First-principles data

Formula & System & Method & Remark & XPS chemical shift of Zn 2p3/2 from the substrate component [eV] & Zn 2p3/2 BE shift from the substrate line (initial-state part only) [eV] \\
\hline
hydroxylated (0001) surface of wurtzite ZnO with 5.6 bridging OH groups per nm² & surface Zn atom (bonded to 3 O, and to O of the adsorbate; 1.2 Å below the adsorbate-free surface's top heavy atom) beside reacted H2O2 (split into HO2 (on Zn) and H (on O)), at a coverage of 0.92/nm² & r²SCAN ΔSCF on r²SCAN+rVV10 geometries & the slab has an unscreened polarization field; the slab's own field lowers the top's lines by roughly 0.2 eV against the substrate's; other products may be lower & 0.11 & -0.08 \\